ordered K0.5Na0.5TaO3 (space group Amm2, no. 38), under biaxial strain of -1.5% in the (100) plane by GGA-PBEsol (remark: without LO-TO splitting) → highest Γ-point phonon frequency 862 cm-1
Hg2Mg2Se5Sn (space group R3m, no. 160) by MACE-MPA-0 (machine-learned potential) (remark: without LO-TO splitting) → highest Γ-point phonon frequency 276 cm-1
Au2MnPt9 (space group P4/mmm, no. 123) by PET-OMat-S (machine-learned potential) (remark: without LO-TO splitting) → highest Γ-point phonon frequency 197 cm-1
Al3Ga2InSb6 (space group R3, no. 146) by PET-MAD-S 1.6+D3(BJ) (machine-learned potential) (remark: without LO-TO splitting) → highest Γ-point phonon frequency 320 cm-1
Nb4Ti (space group C2/m, no. 12) by PET-OMat-S (machine-learned potential) (remark: without LO-TO splitting) → highest Γ-point phonon frequency 182 cm-1
ordered K0.5Rb2.5CuBr2 (space group C2/m, no. 12) by PET-MAD-S 1.6 (machine-learned potential) (remark: without LO-TO splitting) → highest Γ-point phonon frequency 107 cm-1
CoNi2PtRu2 (space group P4mm, no. 99) by PET-OMat-S (machine-learned potential) (remark: without LO-TO splitting) → highest Γ-point phonon frequency 258 cm-1
C3La2Mo2 (space group C2/m, no. 12) by PET-MAD-S 1.6 (machine-learned potential) (remark: without LO-TO splitting) → highest Γ-point phonon frequency 559 cm-1
Cs2TeI6 (space group Fm-3m) by N12 (remark: without LO-TO splitting) → highest Γ-point phonon frequency 153 cm-1
HfRuFeGe (space group F-43m) by MACE-MPA-0 (machine-learned potential) (remark: without LO-TO splitting) → highest Γ-point phonon frequency 210 cm-1
CdHgSe3Zn (space group Imm2, no. 44) by PET-OMAD-S (machine-learned potential) (remark: without LO-TO splitting) → highest Γ-point phonon frequency 201 cm-1
TiRuAl3 (space group P3m1) by SevenNet-l3i5 (machine-learned potential) (remark: without LO-TO splitting) → highest Γ-point phonon frequency 392 cm-1